Simulation summary

Within r2SCAN, a (213)-oriented surface of Cu₂CdO₄ (I4₁/a) (remark: may be polar) is found to have a surface energy per unit area of 1.50 J m-2.
Ba2In2Bi3 (Cmcm) (start: r²SCAN) was studied in G0W0@r²SCAN, where its hot-electron lifetime at 2 eV (G0W0) equals 9.7 fs, its λ_IMFP of electrons at an energy of 2 eV (G0W0) equals 3.7 nm, its inelastic lifetime τ of 2 eV holes in the G0W0 approximation equals 4.5 fs, its G0W0 hole inelastic mean free path at 2 eV equals 1.6 nm and its λ_IMFP of electrons at an energy of 5 eV (G0W0) equals 0.8 nm.
Na3Sn4S8 (C2/m) was studied in r²SCAN+rVV10, where its crystallographic density D_x equals 3.89 g/cm³, its energy above the convex hull of competing phases equals 76 meV atom⁻¹, its atomization energy per atom equals 3.56 eV per atom and its D(E_F) equals 0.50 per eV per atom.
Zn2SiTe4 (I-4) was studied in vdW-DF3-opt2, where its crystallographic density D_x equals 5.44 g/cm³ and its energy above the convex hull of competing phases equals 9 meV atom⁻¹.
body-centered cubic Ba was studied in r²SCAN+rVV10, where its modulus of rigidity equals 6 GPa and its E equals 15 GPa. In the lab, it shows a shear modulus of 4.86 GPa (bcc, 298 K, annealed) and a Young's modulus of 13 GPa (bcc).
MgInGaTe4 (I-4) was studied in r2SCAN, where its heat of formation equals -0.62 eV per atom.
Within r2SCAN, Zr₂Mo₂C₃ (C2/m) is found to have an electrical resistivity of a square nanowire 8 nm wide at 300 K (r2SCAN, with any SOC correction) of 49.2 μΩ·cm, a Drude relaxation time at 300 K (r2SCAN, with any spin-orbit correction) of 9.6 fs, a phonon-limited resistivity at 77 K from the Ziman formula (r2SCAN, including any spin-orbit correction) of 3.27 μΩ·cm, a plasma energy ħω_p calculated with r2SCAN, including any SOC shift of 4.01 eV, a r2SCAN phonon-limited temperature coefficient of resistivity α at 300 K with any correction for spin-orbit coupling of 0.432 % per K and a resistivity anisotropy ρ_max/ρ_min (r2SCAN, with any spin-orbit correction) of 1.52.
Within r²SCAN+rVV10, LiTaO₂ (P6₃/mmc) is found to have a B_0 of 181 GPa.
The (100) surface of CuGaGeS4 (I-4) was studied in r2SCAN, where its surface energy per unit area equals 0.72 J m-2.
Within r2SCAN, YFe₅Si₃ (P4/mmm) is found to have a volume per atom of 13.7 Å³/atom.
Bi₁₂RuO₂₀ (I23) was studied in r²SCAN, averaged at 300 K, over all directions, where its mean hole effective mass m_h* equals 7.65 m_e.
A (110)-oriented surface of Al₂SiTe (I4̄2d) was studied in r2SCAN, where its surface energy per unit area equals 0.73 J m-2.
Within r²SCAN, from the Fermi surface, CdI2-type TiTe₂ is found to have an average plasma frequency (r2SCAN) of 3.16 eV.
AgV₂O₆ (P1̄) was studied in HSE06, where its theoretical minimum direct band gap equals 1.86 eV.
Within r2SCAN, InTa3N4 (Pm-3m) is found to have a hyperbolic bandwidth of 0.00 eV, a C* (CIE L*C*h) of 13, a lightness index L* of 95, a color coordinate a* of -3, a b* value of 13 and a minimum plasma energy over polarizations of 7.73 eV.
Within r²SCAN, from the Fermi surface, VMo3 (Fm-3m) is found to have an average unscreened plasma frequency of 7.44 eV.
Ba₂SrUO₆ (Fm3̄m) was studied in PBEsol with ACBN0's U's, where its average p-shell U value of the most electronegative anion from the ACBN0 functional equals 7.0 eV.
Within r2SCAN, NaMoN₂ (Pbca) (remark: the magnetic order is undecided) is found to have a total magnetic moment per atom of 0.00 μ_B/atom.
Within r2SCAN, a (011̄2)-oriented surface of Cu₃InTe₄ (P3m1) (remark: perhaps lowered by a distortion) is found to have a surface energy per unit area of 0.20 J m-2.
Cu₃PS₄ (Pmn2₁) was studied in HSE06, where its theoretical band gap equals 2.24 eV.
Within HSE06, LaGeBO₅ (P3₁) is found to have a phonon thermal conductivity along a at 300 K from the BTE with HSE06 force constants of 2.59 W/mK, a lattice thermal conductivity κ_b at 300 K from HSE06 BTE calculations of 2.59 W/mK, a phonon thermal conductivity along c at 300 K from Boltzmann transport calculations with the HSE06 hybrid functional of 4.90 W/mK, a phonon mean free path at 50% cumulative lattice thermal conductivity at 300 K (BTE, HSE06) of 24.8 nm, an average lattice thermal conductivity without isotope scattering at 300 K from the Boltzmann transport equation using HSE06 of 3.41 W/mK and a 4ph share of the total scattering rate of heat-carrying phonons at 300 K (HSE06 phonon BTE) of 6.7 %.
Within Boltzmann equation in r²SCAN+U, with V's mass set to 24.3, Mg₄VO₅ (C2/m) (temperature: 300, mass of: V, mass: 24.3) (remark: without scattering by spins) is found to have a b-axis κ_L at 300 K (r2SCAN+U, phonon BTE, one element's mass altered) of 39.67 W/mK and a c-axis lattice thermal conductivity at 300 K from the Boltzmann transport equation in r2SCAN+U with the atomic mass of one element modified of 32.46 W/mK.
A (011)-oriented surface of Hg₃GeO₄ (P1) was studied in r2SCAN, where its surface energy per unit area equals 0.20 J m-2.
Within r²SCAN+rVV10, a (331)-oriented surface of half-Heusler TiPtSn (remark: may be polar) is found to have a surface energy per unit area of 2.13 J m-2.